DFT results

At the RPBE level, HfMnZn in Ama2, orthorhombic (on the lattice of TaMnZn) shows a density of states within about 0.4 eV of the Fermi level of 0.921 states/eV per atom. At the vdW-DF-cx level, Ag5CuSn6 in P-3m1 (-1.5% biaxial strain in the (0001) plane, other dimensions held) shows a density of states within about 0.4 eV of the Fermi level of 0.348 states/eV per atom and a mean in-plane stress, positive in tension of -2.724 GPa. At the PBE level, Ag9InSnBi in Amm2, orthorhombic (+1.5% uniaxial strain along [100]) shows a density of states within about 0.4 eV of the Fermi level of 0.282 states/eV per atom. At the PBEsol level, HfTi5N6 in C2/m (+1.6% uniaxial strain along [100], other dimensions held) shows a density of states within about 0.4 eV of the Fermi level of 0.405 states/eV per atom, an energy relative to the unstrained cell of 3.860 meV/atom and a uniaxial stress, positive in tension of 8.216 GPa. At the SCAN level, Ti3V2Ge3 in P63/mcm, hexagonal (-0.8% uniaxial strain along [0001]) shows a density of states within about 0.4 eV of the Fermi level of 0.666 states/eV per atom. According to r2SCAN, HFeSe2 in P-1, triclinic has a density of states within about 0.4 eV of the Fermi level of 0.397 states/eV per atom and a largest spin moment on one atom of 1.495 μB. At the PBEsol level, Pt3Ni5Ge3Si5 in Pm, monoclinic shows a density of states within about 0.4 eV of the Fermi level of 0.305 states/eV per atom. According to r2SCAN, TaWCo4 in P-6m2, hexagonal has a density of states within about 0.4 eV of the Fermi level of 1.383 states/eV per atom. According to LDA, TiN in P63/mmc (on the lattice of MoN) has a density of states within about 0.4 eV of the Fermi level of 0.637 states/eV per atom. According to vdW-DF-cx, ScB5P6 in Amm2 has a density of states within about 0.4 eV of the Fermi level of 0.236 states/eV per atom. At the PBEsol level, TaReS2Te2 in Imm2 (-1.5% biaxial strain in the (010) plane) shows a density of states within about 0.4 eV of the Fermi level of 0.484 states/eV per atom, an energy relative to the unstrained cell of 3.692 meV/atom and a mean in-plane stress, positive in tension of -1.759 GPa. According to r2SCAN+D3(BJ)-ATM, δ-MoN in P63mc (remark: doubtful: the average over energy may be far from the value at the Fermi level itself, and can even change the other way) has a density of states within about 0.4 eV of the Fermi level of 0.364 states/eV per atom. At the LDA level, SbBAs2 in P3m1 shows a density of states within about 0.4 eV of the Fermi level of 0.289 states/eV per atom. At the PBEsol level, Be12Pt in I4/mmm, tetragonal shows a density of states within about 0.4 eV of the Fermi level of 0.149 states/eV per atom. At the PBE level, Co2RhNiP2 in P-62m, hexagonal (at 15 GPa) (remark: doubtful) shows a density of states within about 0.4 eV of the Fermi level of 0.758 states/eV per atom. At the r2SCAN+rVV10 level, In2Al4N3Sb3 in P3m1, trigonal (at 4 GPa) shows a density of states within about 0.4 eV of the Fermi level of 0.248 states/eV per atom. According to PBE, TaSiC2 in P63mc, hexagonal (P3m1 order with 50% unlike pairs) has a density of states within about 0.4 eV of the Fermi level of 0.360 states/eV per atom and an energy relative to the P3m1 order with 25% unlike pairs of 84.12 meV/atom. At the PBEsol level, ZrTiNb4Si12 in P2, monoclinic shows a density of states within about 0.4 eV of the Fermi level of 0.273 states/eV per atom. At the r2SCAN level, Pb6Si5C in P3m1, trigonal (on the lattice of Sn6Si5C) shows a density of states within about 0.4 eV of the Fermi level of 0.378 states/eV per atom. According to PBE, NbMoV2O8 in Pmmm (+1.6% biaxial strain in the (001) plane, other dimensions held) has a density of states within about 0.4 eV of the Fermi level of 0.537 states/eV per atom, a spin polarisation near the Fermi level of 64.46 %, a largest spin moment on one atom of 1.302 μB, an energy relative to the unstrained cell of 8.786 meV/atom and a mean in-plane stress, positive in tension of 8.022 GPa. According to RPBE, CoIn2 in C2/c, monoclinic (remark: doubtful) has a density of states within about 0.4 eV of the Fermi level of 0.933 states/eV per atom. According to LDA, HfMo5CN5 in P3m1, trigonal has a density of states within about 0.4 eV of the Fermi level of 0.414 states/eV per atom. At the r2SCAN+D3(BJ) level, InBN2 in R3, rhombohedral (remark: doubtful) shows a density of states within about 0.4 eV of the Fermi level of 0.049 states/eV per atom. According to r2SCAN, TaNb3V2C6 in C2/m, monoclinic (+1.6% uniaxial strain along [010]) has a density of states within about 0.4 eV of the Fermi level of 0.410 states/eV per atom. At the PBEsol level, AuCu5Sn6 in P-3m1, trigonal shows a density of states within about 0.4 eV of the Fermi level of 0.322 states/eV per atom. At the PBE level, Li2CaSi in Fm-3m, cubic (remark: doubtful) shows a density of states within about 0.4 eV of the Fermi level of 0.064 states/eV per atom. At the PBEsol level, CoNi4Si10 in I4/mmm, tetragonal (+1% biaxial strain in the (001) plane, other dimensions held) shows a density of states within about 0.4 eV of the Fermi level of 0.242 states/eV per atom, an energy relative to the unstrained cell of 2.717 meV/atom and a mean in-plane stress, positive in tension of 3.331 GPa. At the PBE level, HfW3O8 in C2/m, monoclinic shows a density of states within about 0.4 eV of the Fermi level of 0.433 states/eV per atom, a shear modulus (Hill average) of 118.6 GPa and a Young's modulus (Hill average) of 308.8 GPa. According to PBE, monoclinic CoSb2 (+1% biaxial strain in the (001) plane) has a density of states within about 0.4 eV of the Fermi level of 0.274 states/eV per atom. At the optB88-vdW level, TiMoS2Se2 in P3m1, trigonal shows a density of states within about 0.4 eV of the Fermi level of 0.245 states/eV per atom. At the PBEsol level, Zr3Mo2CrN6 in P3m1, trigonal (remark: not the ground state) shows a density of states within about 0.4 eV of the Fermi level of 0.467 states/eV per atom, a spin polarisation near the Fermi level of 8.23 % and a largest spin moment on one atom of 1.711 μB. According to r2SCAN, RuCo2TiSi8 in Pmmm (on the lattice of RuCo2NiSi8) has a density of states within about 0.4 eV of the Fermi level of 0.428 states/eV per atom.